We ran GGA-PBEsol on La2Pd2Sn (P4/mbm) and found that its formation energy is -0.9 eV/atom.

When Na2WBr6 (Fm-3m) is calculated with MACE-MPA-0 (machine-learned potential), the formation energy is -1.0 eV/atom.

When YNiAl4Ge2 (R-3m) is calculated with GGA-PBEsol, the formation energy is -0.5 eV/atom.

We ran GGA-PBEsol on Ba3Ge2Si2 (Immm) and found that its formation energy is -0.5 eV/atom.

When ScAgSe2 (P3m1) is calculated with GGA-PBEsol, the formation energy is -1.1 eV/atom.

We ran HSE on HfSi3C2Ge2 (P-4m2) (remark: doubtful: it includes the strain energy of another functional's geometry) and found that its formation energy is 0.1 eV/atom.

We ran HSE on GaAlB2As4 (Imm2) and found that its formation energy is -0.1 eV/atom.

We ran SG4 on Hf6CuTe2 (P-62m) and found that its formation energy is -0.5 eV/atom.

When Au4Zn2Al (I4/mmm) is calculated with DFT-LDA (remark: doubtful: it includes the strain energy of another functional's geometry), the formation energy is -0.2 eV/atom.

We ran r²SCAN on Pt4In (Imma) and found that its formation energy is -0.3 eV/atom.

When Ti2SiCrC4 (P3m1) is calculated with GGA-PBEsol, the formation energy is 0.0 eV/atom.

When Y8C2BiPb3 (Amm2) is calculated with GGA-PBEsol, the formation energy is -0.7 eV/atom.

We ran GGA-PBEsol on Pb3SnZn2Te6 (P3m1) and found that its formation energy is -0.3 eV/atom.

When InGa4As5 (Cm) is calculated with HSE, the formation energy is -0.4 eV/atom.

We ran vdW-DF2 on Pd3Ni3Ag2AuGa6 (R3) (remark: doubtful: it includes the strain energy of another functional's geometry) and found that its formation energy is 0.0 eV/atom.

We ran TM on LiPO2 (P21/m) (remark: doubtful: it includes the strain energy of another functional's geometry) and found that its formation energy is -1.8 eV/atom.

When PdNi3Au3In3 (P3m1) is calculated with r²SCAN, the formation energy is -0.2 eV/atom.

When PbTl2MoWO8 (R3m) is calculated with GAM (remark: doubtful: it includes the strain energy of another functional's geometry), the formation energy is -1.5 eV/atom.

We ran GGA-PBEsol on Hg5MgS3Se3 (P3m1) and found that its formation energy is -0.4 eV/atom.

We ran GGA-PBEsol on Rb2CaBr2I2 (I4/mmm) and found that its formation energy is -1.9 eV/atom.

When Cr2FeNi3 (P4/mmm) is calculated with GGA-PBEsol, the formation energy is 0.0 eV/atom.

We ran RPA@r2SCAN on ZrPdCuIn (F-43m) and found that its formation energy is -0.6 eV/atom.

We ran HSE on Pt2AgCuAl6 (P3m1) (remark: doubtful: it includes the strain energy of another functional's geometry) and found that its formation energy is -0.6 eV/atom.

When In3O (P6322) is calculated with GGA-PBEsol, the formation energy is -0.4 eV/atom.

When Fe5Al2 (R-3m) is calculated with mBEEF (remark: doubtful: it includes the strain energy of another functional's geometry), the formation energy is -0.3 eV/atom.

We ran TM on In2S2Te (Immm) and found that its formation energy is -0.4 eV/atom.

When CoWAs2 (P63/mmc) is calculated with r²SCAN, the formation energy is -0.1 eV/atom.

When Sc4RhCo2Mg (R-3m) is calculated with r2SCAN+rVV10 (remark: doubtful: it includes the strain energy of another functional's geometry), the formation energy is -0.4 eV/atom.

We ran WC on TiFe2In (P4/mmm) (remark: doubtful: it includes the strain energy of another functional's geometry) and found that its formation energy is 0.0 eV/atom.

We ran HSE on MgHg5S6 (C222) (remark: doubtful: it includes the strain energy of another functional's geometry) and found that its formation energy is -0.4 eV/atom.

When Ca2NiGe2 (C2/m) is calculated with GGA-PBEsol, the formation energy is -0.6 eV/atom.

When Zr4N3O (Cmmm) is calculated with HSE (remark: doubtful: it includes the strain energy of another functional's geometry), the formation energy is -2.1 eV/atom.